crystal, space group, case, method, remark, result
2H-tungsten(IV) selenide, P63/mmc, interstitial silver atom (Ag_i), r2SCAN+rVV10 with HSE06 band edges, a lower state may be missing, highest thermodynamically stable charge state 1 e; lowest stable defect charge state 0.00 e
gas-phase dissociative electron attachment e⁻ + Ru(EtCp)Me → RuMe⁻ + EtCp, -, -, ωB97M-V//ωB97X-D3(BJ), not checked against measurements; spin-contaminated, thermochemical threshold at 0 K 3.20 eV
vitreous Nb2O5, -, "reaction Nb-O + H2O → Nb-OH + H-O of one molecule with one Nb-O bond, at one 1.91 Å bond picked as typical, with the attacked Nb bonded to 5 O, and the leaving O to 2 Nb at an angle of 151° to the bond", transition-state theory on r2SCAN+rVV10, "not checked against measurements; a learned potential made the glass; other bonds change too; includes the molecule's move from another atom, where it may react more easily; the attacked bond doesn't fully break; no tunnelling or back reaction", pre-exponential factor including the ZPE term at 25 °C (log10 of the value in s⁻¹) 14.1; pre-exponential factor including the ZPE term at 400 °C (log10 of the value in s⁻¹) 13.4; pre-exponential factor including the ZPE term at 900 °C (log10 of the value in s⁻¹) 13.1
"bare, unpassivated NiSi(010) (space group No. 62, Pnma setting, b shortest)", -, "S atom (in C2H5S; bonded to C, and to 2 Si of the surface) of reacted EtSH (split into C2H5S (on Si) and H (on Si)), coverage 0.89 per nm²", r2SCAN ΔSCF on r2SCAN+rVV10 geometries, "its lab check passed, but had no case like this; the thin slab distorts; the surface is metastable, as it has a lower form; other products may be lower", S 2p3/2 XPS peak position on a Fermi-referenced binding-energy scale calibrated with one measured line 162.79 eV